Within revPBE+D3(BJ), Ag5PS4I2 in Amm2, no. 38 (biaxial ε∥ = +2%, (001) plane) is found to have a calculated lowest direct bandgap of 1.360 eV.